We ran r2SCAN+rVV10 on K6EuBr8 (potassium europium bromide) (Fm-3m) and found that its mean atomic volume is 37.1 Å³ per atom.